## a-InGaZnO (In:Ga:Zn = 3:2:1), In atom (bonded to 6 O; 3.87 Å from the defect) at an O vacancy (charge 0; the missing O was bonded to 1 In and 2 Ga; nearest metals In at 1.7 Å, Ga at 1.8 Å, Ga at 2.6 Å, Ga at 3.1 Å and In at 3.8 Å)
LAK on r2SCAN geometries results
remark: such values missed their lab check, which had only other elements; a learned potential made the glass; the sign means little, as η is near 1
C_Q (e²qQ/h) of ¹¹⁵In: 162 MHz

## a-InGaZnO (In:Ga:Zn = 3:1:2), In atom (bonded to 5 O; 3.76 Å from the defect) at interstitial H (charge +1; as a hydroxyl; nearest metals In at 2.4 Å, In at 2.4 Å, Ga at 2.4 Å, Zn at 2.6 Å and Zn at 3.2 Å)
HSE06 on r2SCAN geometries results
remark: such values missed their lab check, which had only other elements; a learned potential made the glass
C_Q (e²qQ/h) of ¹¹⁵In: 118 MHz

## amorphous ternary oxide containing indium and zinc in a mole ratio of 5 to 1, In atom (bonded to 5 O; 3.56 Å from the defect) at interstitial H (charge -1; as H on metal; nearest metals In at 1.8 Å, In at 1.9 Å, Zn at 2.2 Å, Zn at 3.5 Å and In at 3.5 Å)
HSE06 on r2SCAN geometries results
remark: such values missed their lab check, which had only other elements; a learned potential made the glass; usually not the lowest form at this charge
C_Q (e²qQ/h) of ¹¹⁵In: -257 MHz

## amorphous ternary oxide containing indium and zinc in a mole ratio of 2 to 1, In atom (neighbours O at 2.10, 2.20, 2.25, 2.27 and 2.42 Å; H at 1.80 Å; nearest metal In at 3.02 Å; 1.8 Å from the defect) at interstitial H (charge -1; as H on metal; nearest metals In at 1.8 Å, In at 1.9 Å, Zn at 2.9 Å, In at 3.0 Å and In at 3.2 Å)
r²SCAN results
remark: such values missed their lab check, which had only other elements; a learned potential made the glass; usually not the lowest form at this charge
C_Q (e²qQ/h) of ¹¹⁵In: -291 MHz
EFG asymmetry parameter η: 0.28